Calculated properties

| Compound | System | Theory | Remark | Result |
|---|---|---|---|---|
| Si4O5N2 in non-crystalline form | reaction Si-N + HBr → Si-Br + H-N of one molecule with one Si-N bond, single site selected for low ETS, d(Si–N) = 1.75 Å, attacked Si bonded to 2 O + 2 N, leaving N to 3 Si, ∠Si–N–Si = 115° and 129° from this bond | rev-vdW-DF2 on r2SCAN+rVV10 geometries | the same calculation in r2SCAN+rVV10 missed its lab check on reaction energies; a learned potential made the glass; the attacked bond doesn't fully break | reaction energy relative to the gas-phase molecule and the pristine glass (negative = exothermic) -0.17 eV |
| baddeleyite-type hafnia | nearest-neighbor Lu_Hf–v_O pair, charge state 0, total spin 1/2, O site with CN = 3 (avg. O–Hf 2.08 Å), point group ≈ C1 | DD-PBE0 on HSE06 geometries | - | net spin magnetization summed over all Hf sites 0.52 electrons; net spin magnetization summed over all Lu sites 0.15 electrons; net spin magnetization summed over all O sites 0.33 electrons |
| SiGe (F-43m) with Pb on 1.56% of the Si sites (3.7×10²⁰ cm⁻³) | ordered alloy, periodic array of neutral dopants, at the undoped r2SCAN lattice, no spin-orbit coupling | TASK on r2SCAN geometries | not checked against measurements | Ω_cell × rms electron–dopant matrix element Mkk′ for k and k′ 0.57 Å⁻¹ apart at 0.04 eV from the band edge 57 eV Å³ |
| Si3N4(10-10) (β), bare then modified, 2 N ⟶ 3 O at 3.0 nm⁻² | recoil ejection of SiO from the surface, collective outward surface-normal recoil of 20.83 eV on SiO with its co-shared ligands, 1 Si-N, 2 Si-O and 1 O-Si substrate bonds, Si 1.04 Å below the highest atom, 1.32 nm² cell, 0 K, one trajectory | r2SCAN molecular dynamics | - | largest substrate-atom displacement u_max at the instant the emitted SiO gets clear 2.04 Å |